Rb2MnF6 (Fm-3m), +1.6% equibiaxial strain in (111), other strain components zero / DFT (PBEsol) / magnetic moment per atom: 0.33 μB/atom
Ca2HfRuO6 (C2/m), on the lattice of Sr2HfRuO6 / TPSS / magnetic moment per atom: 0.20 μB/atom